Simulation summary

* TiYSb [I4/mmm]: r2SCAN meta-GGA mean Bader basin volume (Y) 17.7 Å³, mean Bader basin volume (Ti) 16.6 Å³, mean Bader basin volume (Sb) 37.3 Å³
* Pd12RhFe6 [R-3]: r2SCAN meta-GGA mean Bader basin volume (Fe) 11.1 Å³, mean Bader basin volume (Rh) 15.0 Å³, mean Bader basin volume (Pd) 15.7 Å³
* CuNi3Co2 [P-3m1]: r2SCAN meta-GGA mean Bader basin volume (Co) 10.6 Å³, mean Bader basin volume (Ni) 10.9 Å³, mean Bader basin volume (Cu) 10.7 Å³
* Fe2K3H9 [P63/mmc]: r2SCAN meta-GGA mean Bader basin volume (K) 21.5 Å³, mean Bader basin volume (Fe) 11.3 Å³, mean Bader basin volume (H) 10.9 Å³
* LaY2Pt4 [Immm]: r2SCAN meta-GGA mean Bader basin volume (La) 20.9 Å³, mean Bader basin volume (Y) 14.9 Å³, mean Bader basin volume (Pt) 26.7 Å³
* In3AgZr5 [P63/mcm]: r2SCAN meta-GGA mean Bader basin volume (Zr) 18.2 Å³, mean Bader basin volume (Ag) 22.6 Å³, mean Bader basin volume (In) 27.9 Å³
* Ta2CTeS [P3m1]: r2SCAN+rVV10 mean Bader basin volume (Ta) 12.1 Å³, mean Bader basin volume (C) 12.0 Å³, mean Bader basin volume (Te) 28.6 Å³, mean Bader basin volume (S) 23.3 Å³
* Ti4CuGa [Cmmm]: r2SCAN meta-GGA mean Bader basin volume (Ti) 13.2 Å³, mean Bader basin volume (Cu) 18.1 Å³, mean Bader basin volume (Ga) 20.9 Å³
* Al9Ag6La2 [P6/mmm]: r2SCAN meta-GGA mean Bader basin volume (La) 22.8 Å³, mean Bader basin volume (Ag) 25.1 Å³, mean Bader basin volume (Al) 17.1 Å³
* SnIn2Au3 [Immm]: r2SCAN meta-GGA mean Bader basin volume (Au) 26.3 Å³, mean Bader basin volume (In) 19.2 Å³, mean Bader basin volume (Sn) 20.5 Å³
* Cs3Np2Cl9 [R-3c]: r2SCAN+U mean Bader basin volume (Cs) 40.2 Å³, mean Bader basin volume (Np) 21.4 Å³, mean Bader basin volume (Cl) 35.0 Å³
* Al3MgLa5 [P63/mcm]: r2SCAN meta-GGA mean Bader basin volume (Mg) 19.9 Å³, mean Bader basin volume (La) 27.7 Å³, mean Bader basin volume (Al) 36.1 Å³
* ScMnRbF6 [P312]: r2SCAN+U mean Bader basin volume (Rb) 27.7 Å³, mean Bader basin volume (Mn) 10.3 Å³, mean Bader basin volume (Sc) 8.2 Å³, mean Bader basin volume (F) 17.2 Å³
* Nb3Ti3Si2 [R32]: r2SCAN meta-GGA mean Bader basin volume (Ti) 11.2 Å³, mean Bader basin volume (Nb) 17.7 Å³, mean Bader basin volume (Si) 20.8 Å³
* Al2AuPd2 [P4/mbm]: r2SCAN meta-GGA mean Bader basin volume (Pd) 20.9 Å³, mean Bader basin volume (Au) 21.4 Å³, mean Bader basin volume (Al) 6.3 Å³
* NiGdGeSi [Cmcm]: r2SCAN meta-GGA mean Bader basin volume (Gd) 17.1 Å³, mean Bader basin volume (Ni) 14.7 Å³, mean Bader basin volume (Ge) 21.9 Å³, mean Bader basin volume (Si) 14.4 Å³
* KInB2F8 [P-3]: r2SCAN meta-GGA mean Bader basin volume (K) 19.8 Å³, mean Bader basin volume (In) 29.0 Å³, mean Bader basin volume (B) 1.0 Å³, mean Bader basin volume (F) 16.3 Å³
* monoclinic CoSb2: r2SCAN meta-GGA mean Bader basin volume (Co) 13.3 Å³, mean Bader basin volume (Sb) 23.5 Å³
* MgCo6Zn6 [Immm]: r2SCAN meta-GGA mean Bader basin volume (Mg) 6.0 Å³, mean Bader basin volume (Co) 13.2 Å³, mean Bader basin volume (Zn) 14.4 Å³
* HgRb2Cl2F2 [I4/mmm]: r2SCAN+rVV10 mean Bader basin volume (Rb) 26.0 Å³, mean Bader basin volume (Hg) 17.9 Å³, mean Bader basin volume (Cl) 34.6 Å³, mean Bader basin volume (F) 14.7 Å³
* V2Pb3O8 [R-3m]: r2SCAN meta-GGA mean Bader basin volume (Pb) 20.1 Å³, mean Bader basin volume (V) 7.3 Å³, mean Bader basin volume (O) 14.2 Å³
* Mo5V6Ti [Cmmm]: r2SCAN meta-GGA mean Bader basin volume (Ti) 10.8 Å³, mean Bader basin volume (V) 11.4 Å³, mean Bader basin volume (Mo) 18.7 Å³
* Y5S6 [C2/m]: r2SCAN meta-GGA mean Bader basin volume (Y) 14.9 Å³, mean Bader basin volume (S) 29.4 Å³
* TlIn2Br2Cl [I4/mmm]: r2SCAN+rVV10 mean Bader basin volume (Tl) 33.2 Å³, mean Bader basin volume (In) 30.8 Å³, mean Bader basin volume (Br) 38.2 Å³, mean Bader basin volume (Cl) 33.5 Å³
* Pt4Sr2P3 [I-4m2]: r2SCAN meta-GGA mean Bader basin volume (Sr) 16.4 Å³, mean Bader basin volume (Pt) 22.2 Å³, mean Bader basin volume (P) 16.0 Å³
* SnY3Li3S8 [R-3m]: r2SCAN meta-GGA mean Bader basin volume (Li) 3.9 Å³, mean Bader basin volume (Y) 14.2 Å³, mean Bader basin volume (Sn) 14.5 Å³, mean Bader basin volume (S) 31.5 Å³
* AlGaMg2 [P21/m]: r2SCAN meta-GGA mean Bader basin volume (Mg) 7.6 Å³, mean Bader basin volume (Ga) 37.9 Å³, mean Bader basin volume (Al) 28.4 Å³
* Eu2KF8 [C2/m]: r2SCAN meta-GGA mean Bader basin volume (K) 19.1 Å³, mean Bader basin volume (Eu) 13.4 Å³, mean Bader basin volume (F) 14.2 Å³
* Ag9ZnIn2 [P4/mmm]: r2SCAN meta-GGA mean Bader basin volume (Ag) 18.0 Å³, mean Bader basin volume (Zn) 14.0 Å³, mean Bader basin volume (In) 18.3 Å³
* Ir3Ru2Y2B4 [Fmmm]: r2SCAN meta-GGA mean Bader basin volume (Y) 14.3 Å³, mean Bader basin volume (Ru) 15.8 Å³, mean Bader basin volume (Ir) 19.4 Å³, mean Bader basin volume (B) 8.1 Å³
* Ga2Pd2Ba3 [Immm]: r2SCAN meta-GGA mean Bader basin volume (Ba) 30.5 Å³, mean Bader basin volume (Pd) 33.9 Å³, mean Bader basin volume (Ga) 25.4 Å³
* TaNb12Bi3 [Pmmm]: r2SCAN meta-GGA mean Bader basin volume (Ta) 19.6 Å³, mean Bader basin volume (Nb) 17.6 Å³, mean Bader basin volume (Bi) 24.4 Å³